First-principles data

[LAK ΔSCF on r²SCAN geometries] amorphous In-Zn oxide (In:Zn = 5:1), In atom (with a share of the trapped electrons; neighbours O at 2.10, 2.13, 2.17 and 2.22 Å; nearest metal Zn at 2.98 Å; 1.97 Å from the defect) at an O vacancy (charge 0; the missing O was bonded to 3 In and 1 Zn; nearest metals In at 2.0 Å, In at 2.2 Å, In at 2.5 Å, Zn at 3.3 Å and In at 3.5 Å) (remark: not checked against measurements; a learned potential made the glass; it may ionize in a larger cell): ΔBE(In 3d) relative to the In mean in the defect-free film = -0.75 eV
[HSE06-D3(BJ)//r²SCAN+rVV10] fluorinated α-Al2O3(0001), with 10.2 F per nm², reaction Al* + en(g) → Al(en)* (en = ethylenediamine) at a top Al atom (originally bonded to 3 F and 3 O), in a rebuilt form of the surface, 1.37 nm² cell (remark: not checked against measurements; a state may be metastable; the surface has many rebuilt forms, and lower ones may exist): reaction energy of ligand uptake = -3.36 eV
[PBEsol on HSE06 geometries] AlN, Sb_N, charge -1, spin 1/2, about Cs symmetry, nucleus: N with 4 Al at 1.84 to 1.90 Å, 3.22 Å from the atom with the most spin: isotropic ¹⁴N hfcc = 31.9 MHz, ¹⁴N anisotropic hyperfine constant b (A∥ = a + 2b) = 1.64 MHz, ¹⁴N nuclear quadrupole coupling constant = -0.19 MHz, Voronoi atomic spin population ρ = 0.051 electrons
[rev-vdW-DF2 on r²SCAN+rVV10 geometries] amorphous SiO2 with one OH group to six Si (modelled as Si36O75H6), reaction Si-O + H2S → Si-SH + H-O of one molecule with one Si-O bond, at one 1.61 Å bond picked as typical, with the attacked Si bonded to 4 O, and the leaving O to 2 Si at an angle of 150° to the bond (remark: not checked against measurements; the glass is a bond-switching model): energy of the pre-reaction complex relative to the gas-phase molecule and the bare glass = -0.43 eV
[r²SCAN+rVV10] EtCOOH adsorbed on bare monoclinic ZrO2(-111), coverage 0.75 per nm², intact (remark: at best metastable, as a reacted form is lower in r2SCAN+rVV10; a bond of the surface opens): surface preparation energy (distortion to the adsorption geometry) = 1.57 eV, E(adsorbate in adsorbed geometry) − E(relaxed free adsorbate) = 2.49 eV, interaction energy of the strained adsorbate and surface in the distortion/interaction analysis = -5.96 eV, change in nonlocal dispersion energy on adsorption = -0.38 eV
[rev-vdW-DF2] surface reaction N2H4(ads) → 2 NH2(ads) on Ir(111) with 1.9 preadsorbed acetylacetonate ligands per nm², 1.61 nm² cell, acac: acetylacetonate (remark: this method missed its lab check on clean surfaces' barriers; any barrier to entering the layer is left out): E_a,app (from the gas-phase reactant) = -1.41 eV
[HSE] Al7BN8 in Cm, Se on N's site, an ordered alloy, on the 2a site with 1 B + 3 Al neighbours at a mean 1.83 Å, with the pure elements as reservoirs (remark: a lower state may be missing; not checked against measurements): defect formation energy E^f for a mid-gap Fermi level = 3.25 eV, most stable charge state with the Fermi level at midgap = 1 e, defect formation energy ΔH_D,q (q = +1, E_F = E_V) = 0.73 eV
[HSE06 on r²SCAN geometries] amorphous oxide with a metal composition of In:Ga:Zn = 5:1:3, O atom (of a hydroxyl; neighbours Ga at 1.87 Å (which has 4 O), In at 2.18 Å (5 O); H at 0.990 Å; 0.99 Å from the defect) at interstitial H (charge +1; as a hydroxyl; nearest metals In at 2.5 Å, Ga at 2.5 Å, Zn at 2.9 Å, In at 2.9 Å and In at 3.1 Å) (remark: such values missed their lab check; a learned potential made the glass; includes a lasting rearrangement of the glass): ¹⁷O quadrupolar coupling constant C_Q = 4.95 MHz, asymmetry parameter of the nuclear quadrupole interaction = 0.74
[DD-PBE0 on HSE06 geometries] monoclinic Ga2O3, Fe_Ga–F_O pair, charge +1, spin 5/2, on the O site with 3 Ga at a mean 1.91 Å and the Ga site with 6 O at a mean 2.00 Å, about C1 symmetry, nucleus: Fe with 5 O at 1.93 to 2.10 Å and 1 F at 2.19 Å, part of the defect and with the most spin: Voronoi atomic spin population ρ = 4.321 electrons
[LAK on r²SCAN geometries] In-Zn-O in the amorphous phase (In:Zn at. ratio 1:2), Zn atom (neighbours O at 1.93, 1.95 and 1.98 Å; H at 1.87 Å; nearest metal Zn at 2.91 Å; 1.87 Å from the defect) at interstitial H (charge -1; as H on metal; nearest metals Zn at 1.9 Å, In at 1.9 Å, Zn at 1.9 Å, Zn at 3.2 Å and Zn at 3.2 Å) (remark: such values missed their lab check; a learned potential made the glass; usually not the lowest form at this charge; includes a lasting rearrangement of the glass): QCC C_Q for Zn-67 = 25.6 MHz, asymmetry parameter of the nuclear quadrupole interaction = 0.35
[r²SCAN] Ga-Zn-O in the amorphous phase (Ga:Zn at. ratio 1:5), Zn atom (bonded to 4 O; 3.53 Å from the defect) at an O vacancy holding one H (charge +1; as H on metal; the missing O was bonded to 1 Ga and 2 Zn; nearest metals Ga at 1.8 Å, Zn at 1.9 Å, Zn at 2.4 Å, Zn at 3.3 Å and Zn at 3.6 Å) (remark: not checked against measurements; a learned potential made the glass; without the cell's charged background, about 0.2 eV higher per unit of positive charge; with the core hole its sign may differ): Zn 1s binding energy shift without final-state effects, relative to the Zn average in the defect-free film = 0.40 eV, ΔE_B(Zn 1s, initial state) with respect to the same site in the defect-free cell = 0.04 eV
[harmonic transition-state theory on r²SCAN+rVV10//rev-vdW-DF2] decomposition of surface-bound HCOOH to surface-bound CHOH and O on Ru(0001) with 2.9 coadsorbed PF3 per nm², 1.02 nm² cell (remark: the same calculation in rev-vdW-DF2 missed its lab check on clean surfaces' barriers; an adsorbed state may be short-lived): log10 of the reverse reaction rate per site in s⁻¹ at unit coverages and 300 °C = 1.4